First-principles data

Calculations on an added Sb atom (bonded to 3 O at 1.92 to 1.98 Å; 3.0 Å into the amorphous SiO2 from the interface) at a Si dangling bond (backed by three O) with Sb in place of the Si (charge 0; 3.0 Å into the amorphous SiO2 from the interface) in a stack of Si(001) with an overlayer of SiO2 with PBEsol ΔSCF on HSE06 geometries (remark: atoms' shifts narrowly missed their lab check; one small model of the interface; a final state kept from drawing electrons into an empty level) yield a difference of the Sb 3d binding energy from that of gaseous SbH3 (the solid's counted from the valence band maximum of Si, and the gas's from the vacuum level) of -4.70 eV.